When the (0001) surface of Au2La (P6/mmm, No. 191) (outermost layer half a plane of Au, subsurface La) is calculated with r2SCAN, the directionally averaged tensile surface stress is 0.5 N/m.
When the (101) surface of tetragonal V2O5P (outermost layer half a plane of V, subsurface O) is calculated with r2SCAN, the directionally averaged tensile surface stress is -0.3 N/m.
When the (100) surface of CsCl-type AgLa (outermost layer half a plane of Ag, subsurface La) is calculated with r2SCAN, the directionally averaged tensile surface stress is 0.5 N/m.
We ran r2SCAN on the (010) surface of Pd7Tb3P4 (C2/m, No. 12) (outermost layer Pd7Tb3P4, subsurface Pd7Tb3P4) and found that its directionally averaged tensile surface stress is 0.4 N/m.
We ran r²SCAN+rVV10 on the (10-10) surface of Bi2Tl (P6/mmm, No. 191) (outermost layer half a plane of Tl, subsurface Bi) and found that its directionally averaged tensile surface stress is 0.1 N/m.
When the (001) surface of Ta4MoFe (P4/mmm) (ending in half a plane of Fe over Ta) is calculated with r2SCAN, the directionally averaged tensile surface stress is 1.1 N/m.
When the (10-10) surface of NbRb2F6 (P-3m1, No. 164) (outermost layer RbF, subsurface 2 F) is calculated with r2SCAN, the directionally averaged tensile surface stress is -0.1 N/m.
When the (001) surface of SnBeAg2S4 (I-42m, No. 121) (outermost layer half a plane of Ag, subsurface 2 S) is calculated with r2SCAN, the directionally averaged tensile surface stress is -0.9 N/m.
When the (111) surface of rock-salt lanthanum monoarsenide (Fm-3m, No. 225) (outermost layer half a plane of As, subsurface La) is calculated with r²SCAN+rVV10, the directionally averaged tensile surface stress is -0.7 N/m.
We ran r2SCAN on the (111) surface of Cr3Si-type AlMo3 (outermost layer half a plane of Al, subsurface 3 Mo) and found that its directionally averaged tensile surface stress is 2.2 N/m.
We ran r2SCAN on the (110) surface of GaCuIrNi (F-43m, No. 216) (outermost layer GaCuIrNi, subsurface GaCuIrNi) and found that its directionally averaged tensile surface stress is 3.6 N/m.
When the (010) surface of CoPd2Se2 (Ibam) (ending in Se over Pd) is calculated with r2SCAN, the directionally averaged tensile surface stress is 1.7 N/m.
We ran r2SCAN on the (010) surface of Na5VO5 (Pbcm) (ending in O over O and 3 Na) and found that its directionally averaged tensile surface stress is -0.4 N/m.
When the (100) surface of Bi2AuAgBa (P21/m, No. 11) (outermost layer Bi, subsurface AgBi) is calculated with r²SCAN+rVV10, the directionally averaged tensile surface stress is 1.7 N/m.
We ran r2SCAN on the (100) surface of AgNa2As (Cmcm, No. 63) (outermost layer Na, subsurface AgAs) and found that its directionally averaged tensile surface stress is 0.5 N/m.
When the (100) surface of Sn4Cu4Dy3 (Immm, No. 71) (outermost layer Sn4Cu4Dy3, subsurface Sn4Cu4Dy3) is calculated with r2SCAN, the directionally averaged tensile surface stress is 1.7 N/m.
When the (10-11) surface of CaBa2Te3 (P-3m1, No. 164) (outermost layer half a plane of Ca, subsurface Te) is calculated with r²SCAN+rVV10, the directionally averaged tensile surface stress is -0.2 N/m.
When the (010) surface of Al23Ni6Y4 (C2/m, No. 12) (outermost layer Al23Ni6Y4, subsurface Al23Ni6Y4) is calculated with r2SCAN, the directionally averaged tensile surface stress is 2.1 N/m.
When the (10-10) surface of InAuTm (P-62m, No. 189) (outermost layer half a plane of InAuTm, subsurface In) is calculated with r2SCAN, the directionally averaged tensile surface stress is 1.3 N/m.
We ran r2SCAN on the (100) surface of Pd2Sr2Ge (Fdd2, No. 43) (outermost layer half a plane of Ge, subsurface SrPd, SrPd, Ge and SrPd) and found that its directionally averaged tensile surface stress is 0.8 N/m.
When the (0001) surface of Ta3SnS6 (P63/mcm, No. 193) (outermost layer half a plane of Sn, subsurface 3 S) is calculated with r2SCAN, the directionally averaged tensile surface stress is -0.1 N/m.
We ran r2SCAN on the (14-50) surface of VSc6O12 (R-3, No. 148) (outermost layer 2 O, subsurface Sc6VO8) and found that its directionally averaged tensile surface stress is 1.8 N/m.
When the (100) surface of cubic Laves phase Al2Eu (outermost layer half a plane of Al, subsurface Eu) is calculated with r2SCAN, the directionally averaged tensile surface stress is 0.8 N/m.
We ran r2SCAN on the (10-1) surface of TaSb2 (C2/m) (ending in Sb over Sb and Ta) and found that its directionally averaged tensile surface stress is 1.9 N/m.